At the PBE level, HgPbSSe [Pmm2] shows a V/N of 33.5 Å³/atom.
According to PBEsol, NbCrSi [P-62m] has a V/N of 13.7 Å³/atom.